Compound & Symmetry & Case & Functional & Remark & Result \\
\hline
Zn2Co3O8 & P6_3mc & point defect O_i & r2SCAN meta-GGA & - & O binding energy (one added atom) -1.34 eV; effective volume of one added oxygen atom 6.1 Å^3; O-induced change in net cell magnetic moment (one atom added) 0.00 Bohr magnetons; magnitude of ΔV on incorporation of one O atom 6.13 Å^3 \\
murdochite-type Ni6MnO8 & - & point defect O_i & r2SCAN+U & - & O binding energy (one added atom) -1.90 eV; effective volume of one added oxygen atom 10.4 Å^3; O-induced change in net cell magnetic moment (one atom added) 0.00 Bohr magnetons; magnitude of ΔV on incorporation of one O atom 10.41 Å^3 \\
Sr4CoTaO8 & Cmmm & point defect O_i & r2SCAN+U & - & O binding energy (one added atom) -0.30 eV; effective volume of one added oxygen atom 10.0 Å^3; O-induced change in net cell magnetic moment (one atom added) 0.00 Bohr magnetons; magnitude of ΔV on incorporation of one O atom 10.02 Å^3 \\
HfZr5N5 & C2/m & point defect O_i & r2SCAN meta-GGA & - & O binding energy (one added atom) 4.91 eV; effective volume of one added oxygen atom -0.5 Å^3; O-induced change in net cell magnetic moment (one atom added) 0.00 Bohr magnetons \\
Sc5SiS4 & I4/m & interstitial O & r2SCAN meta-GGA & - & O binding energy (one added atom) 2.97 eV; effective volume of one added oxygen atom 14.5 Å^3; O-induced change in net cell magnetic moment (one atom added) 0.00 Bohr magnetons \\
ferroelectric orthorhombic zirconia & - & point defect O_i & r2SCAN meta-GGA & - & O binding energy (one added atom) -1.40 eV; effective volume of one added oxygen atom 6.1 Å^3; O-induced change in net cell magnetic moment (one atom added) 0.00 Bohr magnetons \\
wurtzite indium nitride & P6_3mc & point defect O_i & r2SCAN meta-GGA & - & O binding energy (one added atom) -0.82 eV; effective volume of one added oxygen atom 11.3 Å^3; O-induced change in net cell magnetic moment (one atom added) 0.00 Bohr magnetons \\
Zr6CoSb2 & P-62m & interstitial O & r2SCAN meta-GGA & - & O binding energy (one added atom) 4.44 eV; effective volume of one added oxygen atom 9.6 Å^3; O-induced change in net cell magnetic moment (one atom added) 0.00 Bohr magnetons \\
ordered TiGe0.5Si0.5 & P2_1/m & point defect O_i & r2SCAN meta-GGA & - & O binding energy (one added atom) 1.63 eV; effective volume of one added oxygen atom 10.6 Å^3; O-induced change in net cell magnetic moment (one atom added) 0.00 Bohr magnetons \\
V8C7 & P4332 & interstitial O & DFT (PBEsol) & - & O binding energy (one added atom) 2.27 eV; effective volume of one added oxygen atom 1.4 Å^3; O-induced change in net cell magnetic moment (one atom added) 0.00 Bohr magnetons \\
PbTe3 & P4/mmm & point defect O_i & r2SCAN+rVV10 & - & O binding energy (one added atom) 0.67 eV; effective volume of one added oxygen atom 76.3 Å^3; O-induced change in net cell magnetic moment (one atom added) 0.00 Bohr magnetons \\
orthorhombic palladium monogermanide & - & point defect O_i & r2SCAN meta-GGA & - & O binding energy (one added atom) -0.03 eV; effective volume of one added oxygen atom 15.5 Å^3; O-induced change in net cell magnetic moment (one atom added) 0.00 Bohr magnetons \\
monoclinic Nb6C5 & C2/m & point defect O_i & r2SCAN meta-GGA & - & O binding energy (one added atom) 2.97 eV; effective volume of one added oxygen atom 2.1 Å^3; O-induced change in net cell magnetic moment (one atom added) 0.00 Bohr magnetons \\
Ti4Al3 & P6/mmm & point defect O_i & r2SCAN meta-GGA & - & O binding energy (one added atom) 4.00 eV; effective volume of one added oxygen atom 11.4 Å^3; O-induced change in net cell magnetic moment (one atom added) 0.35 Bohr magnetons \\
Ag4Zn3Al2 & P-1 & interstitial O & r2SCAN meta-GGA & - & O binding energy (one added atom) 2.81 eV; effective volume of one added oxygen atom 11.4 Å^3; O-induced change in net cell magnetic moment (one atom added) 0.00 Bohr magnetons \\
Hf2TiN3 & I4/mmm & interstitial O & r2SCAN meta-GGA & with the framework broken & O binding energy (one added atom) 0.86 eV \\
ScZr3N & Pm-3m & point defect O_i & r2SCAN meta-GGA & - & O binding energy (one added atom) 5.69 eV; effective volume of one added oxygen atom 1.2 Å^3; O-induced change in net cell magnetic moment (one atom added) 0.00 Bohr magnetons \\
tetragonal pentavanadium trisilicide & - & point defect O_i & r2SCAN meta-GGA & - & O binding energy (one added atom) 1.72 eV; effective volume of one added oxygen atom 10.0 Å^3; O-induced change in net cell magnetic moment (one atom added) 0.00 Bohr magnetons \\
Zr4C3N & R-3m & interstitial O & r2SCAN meta-GGA & - & O binding energy (one added atom) 0.75 eV; effective volume of one added oxygen atom 11.2 Å^3; O-induced change in net cell magnetic moment (one atom added) 0.00 Bohr magnetons \\
CoNiSi4 & P4/mmm & point defect O_i & r2SCAN meta-GGA & - & O binding energy (one added atom) 0.81 eV; effective volume of one added oxygen atom 12.0 Å^3; O-induced change in net cell magnetic moment (one atom added) 0.00 Bohr magnetons \\
Hf2AlN MAX phase & P6_3/mmc & point defect O_i & DFT (PBEsol) & - & O binding energy (one added atom) 4.12 eV; effective volume of one added oxygen atom 2.2 Å^3; O-induced change in net cell magnetic moment (one atom added) 0.00 Bohr magnetons \\
InSnSb & P3m1 & point defect O_i & r2SCAN+rVV10 & - & O binding energy (one added atom) 2.14 eV; effective volume of one added oxygen atom 11.7 Å^3; O-induced change in net cell magnetic moment (one atom added) 0.00 Bohr magnetons \\
Zr10Si3Sb3 & P-62m & point defect O_i & r2SCAN meta-GGA & in a cell of 16 atoms & O binding energy (one added atom) 5.64 eV; effective volume of one added oxygen atom -5.6 Å^3 \\
hexagonal Pd2Ge & P-62m & point defect O_i & r2SCAN meta-GGA & - & O binding energy (one added atom) -0.33 eV; effective volume of one added oxygen atom 11.9 Å^3; O-induced change in net cell magnetic moment (one atom added) 0.00 Bohr magnetons \\